{"formula": "ordered Mg0.4Zn0.6S", "sg": "R3m, No. 160", "case": "magnesium-site indium (InMg) (site 2 of 2), 1 in every 8 substituted", "xc": "r2SCAN+D4", "remark": "doubtful: the moment doesn't fit the electron count, so bands are partly filled on this k-mesh", "net spin magnetic moment per cell [Bohr magnetons]": 0.778, "largest atomic spin magnetic moment [Bohr magnetons]": 0.146}
{"formula": "Sc2O3", "sg": "C2/m", "case": "N substituting for O (4-fold site), 1 in 18", "xc": "LDA", "net spin magnetic moment per cell [Bohr magnetons]": 1, "largest atomic spin magnetic moment [Bohr magnetons]": 0.786}